bare Co(0001), surface Co atom (bonded to 9 Co, and to N of the adsorbate; 0.2 Å above the adsorbate-free surface's top heavy atom; one of 2 alike) beside intact adsorbed benzotriazole, coverage 1.19 per nm² by r2SCAN ΔSCF on r2SCAN+rVV10 geometries (remark: its lab check passed, but had no case like this; about the mean of a spin-split line) => Co 2p3/2 CLS relative to the substrate component -0.07 eV, Co 2p3/2 XPS shift due to initial-state effects, measured from the substrate's own peak -0.14 eV, ΔBE_final(Co 2p3/2) vs. substrate peak 0.07 eV